Q: What does HSE06 give for MgHgZnS<sub>3</sub> [No. 156]?
A: The computed band gap E<sub>g</sub> is 1.99 eV.

Q: What does HSE06@PBE give for monoclinic InGaO<sub>3</sub> [No. 12] (+1.6% biaxial strain in the (001) plane)?
A: The computed band gap E<sub>g</sub> is 3.12 eV.
In experiments on unstrained InGaO3 (β-Ga2O3 type, C2/m), the band gap is 3.3 eV (approximate).

Task: estimate the BLYP result for Zn<sub>4</sub>S<sub>2</sub>SeTe [No. 156].
Answer: computed band gap E<sub>g</sub> 0.28 eV

Task: estimate the r2SCAN result for Na3Bi2PS6 [P-3m1].
Answer: computed band gap E<sub>g</sub> 0.29 eV

Q: What does TPSS give for PbGeSe<sub>3</sub> [No. 160]?
A: The computed band gap E<sub>g</sub> is 0.00 eV.

Q: What does r2SCAN+D3(BJ) give for In<sub>3</sub>PAsSb [No. 8]?
A: The computed band gap E<sub>g</sub> is 0.18 eV.

Q: What does HSE06 give for rutile (TiO<sub>2</sub>)?
A: The computed band gap E<sub>g</sub> is 3.32 eV.
Measurements on TiO2 (P42/mnm) find a band gap of 3.03 eV (rutile, direct forbidden).

Q: What does PBEsol give for Ge8S3Se3Te2 [Pm]?
A: The computed band gap E<sub>g</sub> is 0.33 eV.

Task: estimate the PBE0 result for Ca<sub>2</sub>AlTaO<sub>6</sub> [No. 123].
Answer: computed band gap E<sub>g</sub> 3.76 eV

Task: estimate the r2SCAN result for IrHf<sub>2</sub>NbO<sub>8</sub> [No. 35].
Answer: computed band gap E<sub>g</sub> 0.74 eV

Task: estimate the TPSS result for Cs<sub>2</sub>PbO<sub>3</sub> [No. 36] (at 2 GPa).
Answer: computed band gap E<sub>g</sub> 1.71 eV

Q: What does PBEsol give for Cs2AgBiIBr5 [I4mm]?
A: The computed band gap E<sub>g</sub> is 0.96 eV.